DFT results

r2SCAN on r2SCAN+rVV10 geometries gives the reaction Al-O + CH3OH → Al-OCH3 + H-O of one molecule with one Al-O bond in LaAlO3 (amorphous) (one typical site, d(Al–O) = 1.75 Å, ∠Al–O–X = 85°, 121° and 126° to this bond, attacked Al coordination 4 O, leaving O coordination 2 Al + 2 La) (remark: barely checked against measurements; a learned potential made the glass; other bonds change too; probably about 0.2 eV too low, to judge by coupled cluster on molecules; the search is unsure in glasses with a metal; the attacked bond doesn't fully break; a higher saddle may lie on the way) an E(TS) − E(free molecule) − E(empty glass) of 3.48 eV.